{"formula": "amorphous Al2O3 with 7.2 OH/nm²", "case": "inhibitor layer of pyridine (bound by pyridine → pyridine*), 1.11 nm² surface unit cell", "xc": "optB88-vdW//r²SCAN+rVV10", "remark": "r2SCAN+rVV10 missed its lab check on layers' densities and losses; one more molecule would fit; one patch of a glass that a learned potential made; the slab has a lower form", "reaction energy per added molecule from 0 to 0.9 per nm² [eV]": -1.49, "reaction energy per added molecule from 0.9 to 1.8 per nm² [eV]": -0.92}
{"formula": "bare copper(111)", "case": "inhibitor layer of butylsilane (bound by SiH3(nBu) → SiC4H11* + ½ H2), 1.48 nm² surface unit cell", "xc": "optB88-vdW//r²SCAN+rVV10", "remark": "r2SCAN+rVV10 missed its lab check on layers' densities and losses; a denser layer of further products may form", "reaction energy per added molecule from 5.4 to 6.1 per nm² [eV]": -1.06}
{"formula": "bare m-HfO2(001) surface", "case": "ordered monolayer of the carboxylic acid C3H6O2 (R-COOH → RCOO* + H*, R = ethyl, H* on a surface anion)", "xc": "BEEF-vdW on rev-vdW-DF2 geometries", "remark": "not checked against measurements; a small difference, which magnifies errors; at one density or more, includes a rearrangement of the surface", "differential reaction energy per molecule from 2.53 to 3.79 molecules/nm² (negative = favorable) [eV]": -0.9}